r2SCAN + Landauer transport predicts that Co at the Σ9 (221)[1-10] symmetric tilt grain boundary in fcc Ir (substituting for Ir, 4.51 solute atoms per nm²) (remark: this method missed its lab check on pure metals' clean boundaries; the functionals differ widely on the added resistance; what a magnetic solute adds depends strongly on the functional; may not be converged) has a Δγ_GB (specific resistance change from the clean GB) of 0.228 fΩ m², a specific resistance (resistance × area) of 0.863 fΩ m², an average electron reflection coefficient of 62.8 % and a specific Landauer conductance (per unit area) of 0.7277 ×10¹⁵ S/m². r2SCAN + Landauer transport predicts that the Σ3 (111) symmetric tilt grain boundary about the [1-10] axis in CsCl-type RuAl, with Ag substituting for Al (areal solute density 3.24 atoms/nm²) (remark: this method missed its lab check on pure metals' clean boundaries; may not be converged) has a Δγ_GB (specific resistance change from the clean GB) of -0.41 fΩ m², a specific resistance (resistance × area) of 1.09 fΩ m², an average electron reflection coefficient of 60.3 % and a specific Landauer conductance (per unit area) of 0.5511 ×10¹⁵ S/m².